Task: estimate the HSE06+BSE result for Zn2HfSiO6 [R3].
Answer: index of refraction n at a wavelength of 589 nm accounting for electron-hole attraction 2.017

Q: What does r2SCAN meta-GGA give for SrNiCuAl [R3m]?
A: The resistivity ρ at 300 K is 11.9 μΩ·cm.